[r2SCAN+rVV10] pristine Cu2O (111) facet, surface Cu atom (bonded to H and 2 O; 0.6 Å below the adsorbate-free surface's top heavy atom) beside reacted SiH4 (split into SiH3 (on Cu and O) and H (on Cu)), at a coverage of 0.81/nm² (remark: another termination may be more stable; the surface is metastable, as it has a lower form; includes a rearrangement of the slab; other products may be lower): Cu-H bond distance = 1.67 Å, min. Cu-O bond distance = 1.94 Å, d_max(Cu–O) = 2.01 Å